## N2TaW (Imm2), (100) slab, 7.3 Å thin film
PBE results
surface energy σ: 2.29 J m-2

## Bi2In2Ni3 (C2/m), (001) slab, 10.2 Å thin film
r2SCAN results
surface energy σ: 0.56 J m-2

## NTi, (001) slab, 8.5 Å thin film
PBE results
surface energy σ: 1.30 J m-2

## C2HfSi (R3m), (11-20) slab, 9.8 Å thin film
PET-MAD-S 1.6 (machine-learned potential) results
surface energy σ: 1.52 J m-2

## ZrNiSi2 (Pmn21), (100) surface, 5.8 Å film
PBEsol results
surface energy σ: 1.66 J m-2

## O7Sc2SiTi (Cm), (010) slab, 4.4 Å thin film
RPBE results
remark: doubtful: it includes the strain energy of another functional's geometry
surface energy σ: 1.23 J m-2

## Ag2CdLi (Fm-3m), (110) slab, 6.9 Å thin film
PET-OMAD-S (machine-learned potential) results
surface energy σ: 0.84 J m-2

## AgAlNi (I4mm), (110) slab, 6.4 Å thin film
optB88-vdW results
remark: doubtful: it includes the strain energy of another functional's geometry
surface energy σ: 1.41 J m-2

## monoclinic AlNbO4, (100) slab, 5.8 Å thin film
PBE results
remark: doubtful: it includes the strain energy of another functional's geometry
surface energy σ: 0.55 J m-2

## CoNiPt (P4/nmm), (100) slab, 3.9 Å thin film
PET-OMat-S (machine-learned potential) results
surface energy σ: 2.19 J m-2

## TaAs2 (C2/m), (100) surface, 12.2 Å film
r2SCAN results
surface energy σ: 1.62 J m-2

## P2SiZn (R3m), (11-20) slab, 5.7 Å thin film
PBE results
remark: doubtful: it includes the strain energy of another functional's geometry
surface energy σ: 0.62 J m-2